Calculated properties

Within r²SCAN, a (10-10)-oriented Pd4Cu3Ga2 surface [P-3m1] (3.6-Å-thick slab) is found to have a theoretical energy gap of 0.0 eV.
Within rVV10, Hf2ZrS4Se2 [Cm] is found to have a lowest zone-centre optic mode frequency (negative when imaginary) of 52.05 cm-1.
Within rMS-RPBEl, a V(Mo) (q = 0) center (site 1 of 3) in TaMo3S7Te [P3m1] (36-atom supercell, referenced to the pure elements) (remark: doubtful: it includes the strain energy of another functional's geometry) is found to have a formation energy E_f of 4.0 eV.
inverse Heusler Mn2CoGe [F-43m] was studied in PBEsol+DMFT, where its largest persistent d-electron local moment in the paramagnet equals 2.796 μB and its highest instantaneous on-site magnetic moment of the d electrons equals 3.114 μB.